DFT results

## MoPtPdNi (P4mm), (110) surface, 7.7 Å film
PBEsol results
vacuum work function: 4.96 eV

## (010)-oriented SrAuIn surface (Pnma), 4.7 Å slab
PET-OMat-S (machine-learned potential) results
specific surface energy: 0.56 J/m2

## Rb13Ba2Au5Br10 (P1), close pair
r2SCAN results
minimum distance between the two barium atoms: 4.779 angstrom

## MgPbP$_{2}$ (I$\bar{4}$2d)
PBEsol results
bulk modulus: 53 GPa

## SrCa$_{3}$Pt$_{2}$Pd (R3m)
r2SCAN results
formation enthalpy: -0.80 eV/atom

## NaBGeO$_{4}$ (I$\bar{4}$)
PBEsol results
remark: doubtful
directional harmonic mean hole mass ⟨1/m$_{h}$*⟩⁻¹: 2.542 m₀

## GeSi$_{2}$C$_{2}$Sn (P1)
PBEsol results
density of states N(E) averaged over approximately E$_{F}$ ± 0.4 eV: 0.150 states/eV per atom

## CsSnSb (P6$_{3}$mc)
r2SCAN results
remark: doubtful: two programs disagree under PBEsol
effective mass of electrons: 0.20 m₀

## WNi8 (I4/mmm), (001) surface, 3.5 Å film
r2SCAN results
density of states N(E) averaged over approximately E$_{F}$ ± 0.2 eV: 1.551 states/eV per atom

## NaYPO4F (C2/m), Hf substituting for Y, 1 in 4
r2SCAN results
a-axis lattice constant: 8.887 angstrom
unit-cell edge length b: 6.911 angstrom
lattice parameter c: 6.423 angstrom
avg. dopant–NN distance (8 neighbors): 2.275 angstrom
volume change per atom: -1.483 %

## (101)-oriented La$_{2}$Au$_{2}$Al surface (P4/mbm), 10.8 Å slab
vdW-DF3-opt1 results
vacuum work function: 3.12 eV

## chalcopyrite ZnGeP$_{2}$ (I$\bar{4}$2d), Cu substitutional on Zn, on 1 of 10 sublattice sites
PBEsol results
energy of substitution: 0.74 eV